LaNiSb (P63/mmc), compare: mixture; PBEsol against the same mixture; PBEsol decomposition energy ΔE_decomp (compound minus competing-phase mixture): -46 meV per atom
GaAlCl4 (I41/a), compare: mixture; PBEsol against the same mixture; PBEsol decomposition energy ΔE_decomp (compound minus competing-phase mixture): 48 meV per atom